DFT results

r²SCAN gives a (10-11)-oriented rhombohedral Au3Ba4 surface (R-3m, No. 166) (9.4 Å thick layer) a DOS near EF (about ±0.2 eV) of 0.938 states/eV per atom. PBEsol gives a (10-10)-oriented hexagonal TaAs surface (P6_3/mmc, No. 194) (17.3 Å thick layer) a DOS near EF (about ±0.2 eV) of 0.529 states/eV per atom. r²SCAN gives a (001)-oriented tetragonal RhIr2 surface (I4_1/amd, No. 141) (22.9 Å thick layer) a DOS near EF (about ±0.2 eV) of 1.076 states/eV per atom. PBEsol gives a (110)-oriented tetragonal Ir2TaZr surface (P4/mmm, No. 123) (6.3 Å thick layer) a DOS near EF (about ±0.2 eV) of 1.089 states/eV per atom. HSE06 predicts that a (100)-oriented tetragonal Ta2Si surface (I4/mcm, No. 140) (15.3 Å thick layer) has a DOS near EF (about ±0.2 eV) of 0.528 states/eV per atom. PBEsol predicts that a (110)-oriented tetragonal CuAu2Ta surface (P4mm, No. 99) (10.1 Å thick layer) has a DOS near EF (about ±0.2 eV) of 0.665 states/eV per atom. HSE06 gives a (10-10)-oriented hexagonal Al3IrHf3Si2 surface (P-62m, No. 189) (22.7 Å thick layer) a DOS near EF (about ±0.2 eV) of 0.409 states/eV per atom. LDA predicts that monoclinic Ga2PdBa2 (C2/m, No. 12) has a DOS near EF (about ±0.2 eV) of 0.742 states/eV per atom.